First-principles data

With harmonic transition-state theory on r2SCAN+rVV10//rev-vdW-DF2, we obtain for the reaction Mo(C6H6)(CO)3* → Mo(C6H6)(CO)2* + CO* on Mo(110) (remark: the same calculation in rev-vdW-DF2 missed its lab check on barriers; it probably has a faster way to split) a log10 of the forward rate constant in s⁻¹ (200 °C) of 8.3, a log10 of the forward rate constant in s⁻¹ (300 °C) of 9.2, a log10 of the forward rate constant in s⁻¹ (400 °C) of 9.8, a log10 of the backward rate constant in s⁻¹ (300 °C, per site at unit coverages) of 4.8 and a log10 of the reaction probability per collision from the gas (300 °C) of 0.0.
With harmonic transition-state theory on r2SCAN+rVV10//rev-vdW-DF2, we obtain for the splitting of surface-bound CH3OH into surface-bound CH2OH and H on the ruthenium (0001) surface already carrying 1.3 ethylcyclopentadienyl ligands per square nanometer (1.59 nm² of surface per periodic cell) (remark: the same calculation in rev-vdW-DF2 missed its lab check on clean surfaces' barriers) a log10 of the forward rate constant in s⁻¹ (200 °C) of 5.6, a log10 of the forward rate constant in s⁻¹ (300 °C) of 6.7, a log10 of the forward rate constant in s⁻¹ (400 °C) of 7.5 and a log10 of the backward rate constant in s⁻¹ (300 °C, per site at unit coverages) of 3.4.